compound, symmetry, case, theory, remark, "binding energy to the dislocation (positive if they attract, Fermi level 0.09 eV above the valence band) [eV]", "binding energy to the dislocation (positive if they attract, Fermi level 0.97 eV above the valence band) [eV]"
elemental silicon, Fd-3m, "Cu on an interstitial site at the Shockley partial with a 90° angle between Burgers vector and dislocation line, Burgers vector 1/6⟨112⟩, line along ⟨110⟩, glide plane (111), core structure: glide set, with the double-period reconstruction, one defect per 15.4 Å of line", HSE06 on r2SCAN geometries, the same calculation in r2SCAN missed its lab check, 0.38, 0.39